Computed values

manganese aluminum phosphide Mn₂AlP [P2₁, no. 4] | PBE | density of states within about 0.2 eV of the Fermi energy: 0.557 states/eV per atom | spin polarization near E_F: -35.32 % | largest local spin magnetic moment μ_spin: 1.239 μ_B
ZnSbAsO [P4/nmm, no. 129] | r2SCAN | density of states within about 0.2 eV of the Fermi energy: 0.100 states/eV per atom